DFT results

The reaction [C2H3O2]* + Ru(PhEt)(Et-chd) → [C2H3O2]Ru(PhEt)* + Et-chd (Ru(PhEt)(Et-chd) = (1-ethyl-1,4-cyclohexadiene)(ethylbenzene)ruthenium) at a full inhibitor layer of acetic acid (bound by AcOH + OH* → C2H3O2* + H2O; 3.4 per nm²) on amorphous SiO2 with 4.1 OH per nm² (1.45 nm² cell) was studied in rev-vdW-DF2//r2SCAN+rVV10 (remark: not checked against measurements; from a constrained structure, not a true saddle; one patch of a glass that a learned potential made; the products lie above the transition state; the slab has a lower form), where its transition-state energy relative to the separated reactants equals 1.56 eV.